lanthanum niobate (#141) was studied in HSE06 hybrid DFT (remark: doubtful: it includes the strain energy of another functional's geometry), where its enthalpy of formation equals -3.3 eV per atom.
Rb2CaMn2Te4 (#12) was studied in PET-OMat-S (machine-learned potential), where its enthalpy of formation equals -0.8 eV per atom.